Simulation summary

Ge6SiC(11-20) slab (P3m1, no. 156), 3.9-Å-thick slab; PBE; electron affinity χ: 4.14 eV